Compound, Symmetry, Theory, Result
CaCu3Ni4O12, "Im-3, No. 204", r2SCAN+U, 3d-projected electron count per Cu site in the occupied bands 9.1; normalized first moment of the occupied Cu 3d projected density of states about E_F -4.12 eV; 3d-projected electron count per Ni site in the occupied bands 8.0; normalized first moment of the occupied Ni 3d projected density of states about E_F -3.78 eV; 2p-projected electron count per O site in the occupied bands 5.0; normalized first moment of the occupied O 2p projected density of states about E_F -3.30 eV
C12H12Br4N2O4, "C2/c, No. 15", r2SCAN+rVV10, 2p-projected electron count per C site in the occupied bands 2.5; C 2p-band center vs. VBM (occupied states) -5.51 eV; 1s-projected electron count per H site in the occupied bands 0.7; H 1s-band center vs. VBM (occupied states) -5.42 eV; 2p-projected electron count per O site in the occupied bands 4.5; O 2p-band center vs. VBM (occupied states) -3.81 eV
LaAg6Si2, "P4/mmm, No. 123", r²SCAN, 5d-projected electron count per La site in the occupied bands 2.3; normalized first moment of the occupied La 5d projected density of states about E_F -2.60 eV; 4f-projected electron count per La site in the occupied bands 0.2; normalized first moment of the occupied La 4f projected density of states about E_F -2.09 eV; 4d-projected electron count per Ag site in the occupied bands 9.8; normalized first moment of the occupied Ag 4d projected density of states about E_F -4.99 eV
C17H13ClO2, "P21, No. 4", r2SCAN+rVV10, 2p-projected electron count per C site in the occupied bands 2.8; C 2p-band center vs. VBM (occupied states) -4.70 eV; 1s-projected electron count per H site in the occupied bands 0.7; H 1s-band center vs. VBM (occupied states) -5.66 eV; 2p-projected electron count per O site in the occupied bands 4.4; O 2p-band center vs. VBM (occupied states) -3.84 eV